Calculated properties

At the PBEsol on HSE06 geometries level, a Ga monovacancy next to Si substituting for Ga in hexagonal GaN (charge -1, spin 1/2, about C1 symmetry, nucleus: Ga with 4 N at 1.94 to 1.96 Å, 4.74 Å from the atom with the most spin) (remark: the isotropic part lacks core polarization) shows an isotropic hf interaction constant a of ⁶⁹Ga of 10.1 MHz and an anisotropic part (A∥ − a_iso)/2 of the ⁶⁹Ga hyperfine interaction of 2.00 MHz.